Calculated properties

| Crystal | Space group | Case | Method | Magnetic moment [μB/atom] |
|---|---|---|---|---|
| MnPt7 | Cmmm | +0.75% biaxial strain in the (001) plane | r²SCAN | 0.65 |
| Cu2CdSnO4 | C2 | - | r²SCAN+rVV10 | 0.00 |